formula	space group	method	remark	E<sub>f</sub> [eV per atom]	observed
trigonal Ge<sub>2</sub>C<sub>3</sub>Si<sub>3</sub>	P3m1, #156	rev-vdW-DF2	-	0.2	-
monoclinic Li<sub>6</sub>ZnGa<sub>2</sub>	C2/m, #12	DFT-PBEsol	-	-0.2	-
monoclinic In<sub>6</sub>AlGaTe<sub>7</sub>S	Cm, #8	DFT-PBE	-	-0.3	-
monoclinic Ge<sub>4</sub>Bi<sub>3</sub>SbTe<sub>10</sub>	Pm, #6	optB88-vdW	doubtful: it includes the strain energy of another functional's geometry	-0.1	-
orthorhombic AuCuSb	Pmm2, #25	DFT-r2SCAN	doubtful: it includes the strain energy of another functional's geometry	0.1	-
TaNb3O8	Pmmm	LAK	doubtful: it includes the strain energy of another functional's geometry	-2.7	-
HfZrCl8	P2	PBE+D3(BJ)	-	-1.9	-
rhombohedral SnHfO<sub>3</sub>	R-3, #148	SevenNet-l3i5 (machine-learned potential)	doubtful: it includes the strain energy of another functional's geometry	-2.6	-
B2NP	P3m1	DFT-PBE	doubtful: it includes the strain energy of another functional's geometry	-0.2	-
ZrCS	C2/m	PET-OMat-S (machine-learned potential)	-	-0.6	-
monoclinic Os<sub>2</sub>CrFeSb<sub>6</sub>As<sub>2</sub>	Cm, #8	DFT-PBE	doubtful	0.1	-
Ga3Al2NP4	R3m	SevenNet-0 (machine-learned potential)	-	-0.4	-
orthorhombic CsRbB<sub>2</sub>C<sub>14</sub>	Imm2, #44	PW91	doubtful: it includes the strain energy of another functional's geometry	-0.2	-
marcasite-type NiSb<sub>2</sub>	-	DFT-r2SCAN	doubtful: it includes the strain energy of another functional's geometry	-0.2	formation enthalpy = -74.1 kJ/mol (ε)
wurtzite AlSb	P6<sub>3</sub>mc, #186	SCAN	doubtful: it includes the strain energy of another functional's geometry	-0.2	AlSb (zincblende, F-43m): formation enthalpy = -50.2 kJ/mol (300 K)
rhombohedral ordered In<sub>0.5</sub>Ga<sub>0.5</sub>S	R3m, #160	r2SCAN+D4	doubtful: it includes the strain energy of another functional's geometry	-0.7	-
rhombohedral TiRuV<sub>2</sub>O<sub>6</sub>	R3, #146	DFT (LDA)	doubtful: it includes the strain energy of another functional's geometry	-2.4	-
CuPt-ordered InAlP2	R3m	DFT-PBEsol	doubtful: it includes the strain energy of another functional's geometry	-0.4	-
trigonal In<sub>3</sub>Al<sub>3</sub>P<sub>3</sub>Sb<sub>2</sub>As	P31m, #157	DFT (LDA)	doubtful: it includes the strain energy of another functional's geometry	-0.2	-
orthorhombic Hf<sub>2</sub>NbTa<sub>2</sub>C<sub>5</sub>	Imm2, #44	DFT-PBE	doubtful: it includes the strain energy of another functional's geometry	-0.8	-
monoclinic Sb<sub>2</sub>SSeI<sub>2</sub>	P2<sub>1</sub>/m, #11	r2SCAN+rVV10	doubtful: it includes the strain energy of another functional's geometry	-0.5	-
Cd2SSe	P4/nmm	DFT (LDA)	doubtful: it includes the strain energy of another functional's geometry	-0.5	-
rhombohedral Bi<sub>2</sub>AlGaO<sub>6</sub>	R3, #146	PBE+D3(BJ)	-	-1.9	-
tetragonal BaPbO3	I4/mcm	PBE+D3	doubtful: it includes the strain energy of another functional's geometry	-1.7	-